AlTaO4 (Pnc2), holes by r2SCAN+SOC -> thermoelectric power at 600 K and a carrier density of 1e+18 cm⁻³ 720 μV K⁻¹, thermoelectric power at 600 K and a carrier density of 1e+19 cm⁻³ 522 μV K⁻¹, thermoelectric power at 600 K and a carrier density of 1e+20 cm⁻³ 325 μV K⁻¹, thermoelectric power at 600 K and a carrier density of 1e+21 cm⁻³ 143 μV K⁻¹